At the SOGGA level, Mn6CN2 (P-31m) (at 15 GPa) shows a total magnetic moment per atom of 1.01 Bohr magnetons per atom.
According to MGGAC, tetragonal Ni₈Al (I4/mmm) has a total magnetic moment per atom of 0.49 Bohr magnetons per atom.
According to HSE06 hybrid DFT, Fe13Ge3 (Pm-3m) (+0.75% biaxial strain in the (001) plane) has a total magnetic moment per atom of 2.22 Bohr magnetons per atom.
At the optPBE-vdW level, tetragonal VNbTaO₆ (P4₂nm) (spins ferromagnetic) shows a total magnetic moment per atom of 0.33 Bohr magnetons per atom.
At the GGA-PBEsol level, RaMoF6 (R-3m) (+1% biaxial strain in the (11-20) plane) shows a total magnetic moment per atom of 0.25 Bohr magnetons per atom.
According to HSE06 hybrid DFT, monoclinic Mn₄Pd₈MgGaBi₂ (C2/m) has a total magnetic moment per atom of 1.18 Bohr magnetons per atom.
According to LAK, hcp nickel (+0.75% shear strain between [0001] and [1-100]) has a total magnetic moment per atom of 0.74 Bohr magnetons per atom. In the lab, unstrained Ni (Fm-3m) shows a saturation moment per atom of 0.6 μB (bulk).
At the r2SCAN meta-GGA level, hexagonal neptunium(III) bromide (P6₃/m) (+1.6% biaxial strain in the (0001) plane) shows a total magnetic moment per atom of 1.00 Bohr magnetons per atom.
According to HSE06 hybrid DFT, monoclinic CoNi₄Cu₃ (P2/m) (+2% biaxial strain in the (001) plane, other dimensions held) has a total magnetic moment per atom of 0.71 Bohr magnetons per atom.
At the optB86b-vdW level, MoMn2Al5 (I4/mmm) (-4.5% uniaxial strain along [100]) shows a total magnetic moment per atom of 0.55 Bohr magnetons per atom.
At the DFT-LDA level, tetragonal UNi₂Ge₂ (I4/mmm) (+3% biaxial strain in the (100) plane) shows a total magnetic moment per atom of 0.00 Bohr magnetons per atom.
At the r2SCAN meta-GGA level, rhombohedral HfTi₂Cr₂N₅ (R3m) shows a total magnetic moment per atom of 0.52 Bohr magnetons per atom.